compound, symmetry, functional, remark, result
SmRh, Pm-3m, DFT-r2SCAN, "metallic, and in good metals electrons carry most of the heat", "κe (Wiedemann–Franz, 300 K) 50 W/m·K; K/G 4.65; speed of longitudinal sound waves 3.76 km s⁻¹; transverse speed of sound 1.54 km s⁻¹; average acoustic velocity 1.74 km s⁻¹; Debye temp. 188 K; minimum lattice thermal conductivity 0.50 W/m·K"
La4IrGa12, "Im-3m, no. 229", DFT-r2SCAN, -, σ_abs/V for a small spherical nanoparticle in water at λ = 400–700 nm 13 μm²/μm³; σ_abs/V for a small spherical nanoparticle in water at λ = 700–1350 nm 3.8 μm²/μm³